the reaction AlCl3* → AlCl2* + Cl* on Al-terminated RuAl(100) precovered with 1.9 chd per nm², 1.61 nm² cell, chd: 1,3-cyclohexadiene / optB88-vdW//rev-vdW-DF2 (remark: the same calculation in rev-vdW-DF2 missed its lab check on clean surfaces' barriers; the saddle has no imaginary mode on a rigid slab; the clean surface's cell may differ in width; the clean surface's value is doubtful) / transition-state destabilization relative to the clean surface, both energies referenced to the gas (positive = less stable): -0.15 eV
Hf interstitial in a-HfO2, charge q = +4, average of all cells / DFT-r2SCAN (remark: a learned potential made the glass) / atoms-in-molecules charge of Hf at the migration TS: 2.62 e / M_tot at the migration TS: 0.0 μB / distance from Hf to its nearest atom at the transition state of migration: 1.98 Å / E_strain of the glass (transition state of migration): 9.68 eV